DFT results

A (101̄0)-oriented surface of rubidium silver fluoride RbAgF₂ (R3̄m, no. 166) (slab thickness = 7.1 Å) was studied in TASK, where its VBM depth below vacuum equals 4.92 eV.
A (010)-oriented surface of Al₂NP (Cm, no. 8) (slab thickness = 8.7 Å) was studied in HSE, where its VBM depth below vacuum equals 5.78 eV.
A (100)-oriented surface of strontium tin sulfide SrSnS₂ (Pmn2₁, no. 31) (slab thickness = 8.3 Å) was studied in r²SCAN, where its VBM depth below vacuum equals 4.58 eV.
Within HSE, a (112̄0)-oriented surface of NaFeO₆I (P312, no. 149) (slab thickness = 5.0 Å) is found to have a VBM depth below vacuum of 8.09 eV.
Within TM, the (100) surface of Ba2MgS2I2 (I4/mmm) (12.4 Å film) is found to have a VBM depth below vacuum of 4.41 eV.
A (110)-oriented surface of ZnSiSb₂ (I4̄2d, no. 122) (slab thickness = 12.8 Å) was studied in MS1, where its VBM depth below vacuum equals 4.79 eV.
A (110)-oriented surface of lithium aluminum selenide LiAlSe₂ (I4̄2d, no. 122) (slab thickness = 6.2 Å) was studied in LAK, where its VBM depth below vacuum equals 6.24 eV.
Within r²SCAN, a nanosheet of InSbO₃ is found to have a VBM depth below vacuum of 5.78 eV.
A nanosheet of manganese cobalt oxide MnCoO₄ (C2/m, no. 12) (3 layers thick) was studied in r2SCAN+D3(BJ), where its VBM depth below vacuum equals 8.16 eV.
The (110) surface of NaMnSi2O6 (C2/c) (12.6 Å film) was studied in BLYP, where its VBM depth below vacuum equals 4.97 eV.
Within r2SCAN+D3(BJ), a sheet of Ta3TeI7 (P63mc) (2 layers) (remark: doubtful) is found to have a VBM depth below vacuum of 5.39 eV.
A (010)-oriented surface of potassium gold chloride K₅AuCl₄ (C2/m, no. 12) (slab thickness = 4.4 Å) was studied in optPBE-vdW, where its VBM depth below vacuum equals 5.21 eV.